Calculated properties

Within DFT-PBEsol, W replacing Ni at a (101) twin boundary in NiSi (MnP-type) (with 0.99 solute atoms per square nanometre) (remark: not checked against measurements; a lower structure may exist) is found to have a ΔE_seg, most stable site, referenced to the like site in bulk NiSi (negative for binding) of -0.29 eV.